Ca3Pb (Pm-3m); r²SCAN; free-carrier plasma frequency 0.49 eV; square root of the mean-square Fermi velocity 2.32 ×10⁵ m/s; ρ_0 × λ 541 ×10⁻¹⁶ Ω m²
WC-type MoP; r²SCAN; free-carrier plasma frequency 5.51 eV; square root of the mean-square Fermi velocity 6.73 ×10⁵ m/s; ρ_0 × λ 11.4 ×10⁻¹⁶ Ω m²; ħω_p,min 5.21 eV; max. plasma freq. 6.06 eV; ρλ along the most favorable axis 9.17 ×10⁻¹⁶ Ω m²
Ag5CuBr8 (I-4); r2SCAN+U+rVV10; free-carrier plasma frequency 1.17 eV; square root of the mean-square Fermi velocity 1.20 ×10⁵ m/s; ρ_0 × λ 51.3 ×10⁻¹⁶ Ω m²; ħω_p,min 0.84 eV; max. plasma freq. 1.31 eV; ρλ along the most favorable axis 42.8 ×10⁻¹⁶ Ω m²
Ca8Ga2Si (C2/m); r²SCAN; free-carrier plasma frequency 1.86 eV; square root of the mean-square Fermi velocity 3.21 ×10⁵ m/s; ρ_0 × λ 49.2 ×10⁻¹⁶ Ω m²; ħω_p,min 1.64 eV; max. plasma freq. 1.96 eV; ρλ along the most favorable axis 44.3 ×10⁻¹⁶ Ω m²
Sc3TiAl8 (R3m); r²SCAN; free-carrier plasma frequency 3.07 eV; square root of the mean-square Fermi velocity 3.90 ×10⁵ m/s; ρ_0 × λ 21.6 ×10⁻¹⁶ Ω m²; ħω_p,min 2.64 eV; max. plasma freq. 3.26 eV; ρλ along the most favorable axis 19.2 ×10⁻¹⁶ Ω m²
Au2In3 (P6_3/mmc); r²SCAN; free-carrier plasma frequency 6.42 eV; square root of the mean-square Fermi velocity 9.86 ×10⁵ m/s; ρ_0 × λ 12.5 ×10⁻¹⁶ Ω m²; ħω_p,min 5.44 eV; max. plasma freq. 6.86 eV; ρλ along the most favorable axis 11.5 ×10⁻¹⁶ Ω m²
Sr3Pd2Ag7 (R-3m); r²SCAN; free-carrier plasma frequency 4.39 eV; square root of the mean-square Fermi velocity 5.98 ×10⁵ m/s; ρ_0 × λ 16.8 ×10⁻¹⁶ Ω m²; ħω_p,min 4.29 eV; max. plasma freq. 4.43 eV; ρλ along the most favorable axis 16.7 ×10⁻¹⁶ Ω m²
Ti2FeCo3 (P-3m1); r²SCAN; free-carrier plasma frequency 3.59 eV; square root of the mean-square Fermi velocity 3.65 ×10⁵ m/s; ρ_0 × λ 14.9 ×10⁻¹⁶ Ω m²; ħω_p,min 3.24 eV; max. plasma freq. 4.22 eV; ρλ along the most favorable axis 11.7 ×10⁻¹⁶ Ω m²
Y8CTe3Se3 (R-3m); r2SCAN+rVV10; free-carrier plasma frequency 2.46 eV; square root of the mean-square Fermi velocity 3.66 ×10⁵ m/s; ρ_0 × λ 31.6 ×10⁻¹⁶ Ω m²; ħω_p,min 1.91 eV; max. plasma freq. 2.69 eV; ρλ along the most favorable axis 26.6 ×10⁻¹⁶ Ω m²
BaNi2SnSb (P4/nmm); r²SCAN; free-carrier plasma frequency 4.01 eV; square root of the mean-square Fermi velocity 4.66 ×10⁵ m/s; ρ_0 × λ 15.1 ×10⁻¹⁶ Ω m²; ħω_p,min 2.96 eV; max. plasma freq. 4.45 eV; ρλ along the most favorable axis 12.4 ×10⁻¹⁶ Ω m²
LaRhSbO (P4/nmm); r²SCAN; free-carrier plasma frequency 3.00 eV; square root of the mean-square Fermi velocity 3.74 ×10⁵ m/s; ρ_0 × λ 23.0 ×10⁻¹⁶ Ω m²; ħω_p,min 0.39 eV; max. plasma freq. 3.67 eV; ρλ along the most favorable axis 15.4 ×10⁻¹⁶ Ω m²
Fe4ZnN (C2/c); r²SCAN; free-carrier plasma frequency 2.74 eV; square root of the mean-square Fermi velocity 2.39 ×10⁵ m/s; ρ_0 × λ 18.0 ×10⁻¹⁶ Ω m²; ħω_p,min 2.19 eV; max. plasma freq. 3.00 eV; ρλ along the most favorable axis 15.8 ×10⁻¹⁶ Ω m²
SrCa12Zn6 (Im-3); r²SCAN; free-carrier plasma frequency 2.06 eV; square root of the mean-square Fermi velocity 2.70 ×10⁵ m/s; ρ_0 × λ 33.8 ×10⁻¹⁶ Ω m²
LuScNi4 (F-43m); r²SCAN; free-carrier plasma frequency 3.32 eV; square root of the mean-square Fermi velocity 3.12 ×10⁵ m/s; ρ_0 × λ 15.3 ×10⁻¹⁶ Ω m²
La2Pd4AuGa3 (P-4m2); r²SCAN; free-carrier plasma frequency 4.34 eV; square root of the mean-square Fermi velocity 5.03 ×10⁵ m/s; ρ_0 × λ 13.9 ×10⁻¹⁶ Ω m²; ħω_p,min 3.23 eV; max. plasma freq. 4.80 eV; ρλ along the most favorable axis 11.1 ×10⁻¹⁶ Ω m²
CeEuAl2O6 (Imm2); r²SCAN; free-carrier plasma frequency 0.52 eV; square root of the mean-square Fermi velocity 0.27 ×10⁵ m/s; ρ_0 × λ 70.8 ×10⁻¹⁶ Ω m²; ħω_p,min 0.44 eV; max. plasma freq. 0.63 eV; ρλ along the most favorable axis 56.7 ×10⁻¹⁶ Ω m²
Sc3Ni2Al (Fd-3m); r²SCAN; free-carrier plasma frequency 1.84 eV; square root of the mean-square Fermi velocity 1.71 ×10⁵ m/s; ρ_0 × λ 27.2 ×10⁻¹⁶ Ω m²
PdCu3Al2 (Fddd); r²SCAN; free-carrier plasma frequency 6.34 eV; square root of the mean-square Fermi velocity 8.55 ×10⁵ m/s; ρ_0 × λ 10.9 ×10⁻¹⁶ Ω m²; ħω_p,min 5.52 eV; max. plasma freq. 6.80 eV; ρλ along the most favorable axis 9.58 ×10⁻¹⁶ Ω m²
Y6In2C (Fm-3m); r²SCAN; free-carrier plasma frequency 2.11 eV; square root of the mean-square Fermi velocity 2.96 ×10⁵ m/s; ρ_0 × λ 34.0 ×10⁻¹⁶ Ω m²; spin polarization of the current 12 %
Sr3Pd2Al (P2_1/c); r²SCAN; free-carrier plasma frequency 1.92 eV; square root of the mean-square Fermi velocity 2.57 ×10⁵ m/s; ρ_0 × λ 36.9 ×10⁻¹⁶ Ω m²; ħω_p,min 1.77 eV; max. plasma freq. 2.14 eV; ρλ along the most favorable axis 30.5 ×10⁻¹⁶ Ω m²
La3Ir3Ga (Cmcm); r²SCAN; free-carrier plasma frequency 2.74 eV; square root of the mean-square Fermi velocity 3.96 ×10⁵ m/s; ρ_0 × λ 27.2 ×10⁻¹⁶ Ω m²; ħω_p,min 1.70 eV; max. plasma freq. 3.64 eV; ρλ along the most favorable axis 16.2 ×10⁻¹⁶ Ω m²
WMnFe4 (F-43m); r²SCAN; free-carrier plasma frequency 3.82 eV; square root of the mean-square Fermi velocity 3.42 ×10⁵ m/s; ρ_0 × λ 11.9 ×10⁻¹⁶ Ω m²; spin polarization of the current 3 %
MgV8O20 (Pm); r2SCAN+U+rVV10; free-carrier plasma frequency 0.34 eV; square root of the mean-square Fermi velocity 0.69 ×10⁵ m/s; ρ_0 × λ 335 ×10⁻¹⁶ Ω m²; ħω_p,min 0.06 eV; max. plasma freq. 0.58 eV; ρλ along the most favorable axis 122 ×10⁻¹⁶ Ω m²
ScHf2Pd2 (P4/mbm); r²SCAN; free-carrier plasma frequency 2.81 eV; square root of the mean-square Fermi velocity 2.67 ×10⁵ m/s; ρ_0 × λ 17.5 ×10⁻¹⁶ Ω m²; ħω_p,min 2.46 eV; max. plasma freq. 2.97 eV; ρλ along the most favorable axis 15.8 ×10⁻¹⁶ Ω m²
YSn3S6 (P21/m); r²SCAN; free-carrier plasma frequency 1.35 eV; square root of the mean-square Fermi velocity 2.41 ×10⁵ m/s; ρ_0 × λ 69.4 ×10⁻¹⁶ Ω m²; ħω_p,min 0.69 eV; max. plasma freq. 1.96 eV; ρλ along the most favorable axis 33.7 ×10⁻¹⁶ Ω m²
Mn6Ga5Al (Cmmm); r²SCAN; free-carrier plasma frequency 3.50 eV; square root of the mean-square Fermi velocity 4.45 ×10⁵ m/s; ρ_0 × λ 19.5 ×10⁻¹⁶ Ω m²; ħω_p,min 2.88 eV; max. plasma freq. 4.42 eV; ρλ along the most favorable axis 12.5 ×10⁻¹⁶ Ω m²
VCoP (Pnma); r²SCAN; free-carrier plasma frequency 0.38 eV; square root of the mean-square Fermi velocity 1.10 ×10⁵ m/s; ρ_0 × λ 416 ×10⁻¹⁶ Ω m²; ħω_p,min 0.26 eV; max. plasma freq. 0.50 eV; ρλ along the most favorable axis 258 ×10⁻¹⁶ Ω m²
TbSb2 (Cmce); r2SCAN+rVV10; free-carrier plasma frequency 3.90 eV; square root of the mean-square Fermi velocity 8.07 ×10⁵ m/s; ρ_0 × λ 30.1 ×10⁻¹⁶ Ω m²; ħω_p,min 1.32 eV; max. plasma freq. 5.50 eV; ρλ along the most favorable axis 17.0 ×10⁻¹⁶ Ω m²
Mo2RhIr5 (Amm2); r²SCAN; free-carrier plasma frequency 5.16 eV; square root of the mean-square Fermi velocity 5.01 ×10⁵ m/s; ρ_0 × λ 9.89 ×10⁻¹⁶ Ω m²; ħω_p,min 4.90 eV; max. plasma freq. 5.41 eV; ρλ along the most favorable axis 9.22 ×10⁻¹⁶ Ω m²
ScZr5 (Amm2); r²SCAN; free-carrier plasma frequency 2.96 eV; square root of the mean-square Fermi velocity 3.33 ×10⁵ m/s; ρ_0 × λ 20.5 ×10⁻¹⁶ Ω m²; ħω_p,min 2.64 eV; max. plasma freq. 3.42 eV; ρλ along the most favorable axis 16.9 ×10⁻¹⁶ Ω m²
K2ReS4 (P2_1/m); r2SCAN+rVV10; free-carrier plasma frequency 0.90 eV; square root of the mean-square Fermi velocity 1.45 ×10⁵ m/s; ρ_0 × λ 94.6 ×10⁻¹⁶ Ω m²; ħω_p,min 0.61 eV; max. plasma freq. 1.19 eV; ρλ along the most favorable axis 59.1 ×10⁻¹⁶ Ω m²
La5Mg2In (I4/mmm); r²SCAN; free-carrier plasma frequency 2.30 eV; square root of the mean-square Fermi velocity 2.33 ×10⁵ m/s; ρ_0 × λ 23.0 ×10⁻¹⁶ Ω m²; ħω_p,min 2.25 eV; max. plasma freq. 2.40 eV; ρλ along the most favorable axis 21.4 ×10⁻¹⁶ Ω m²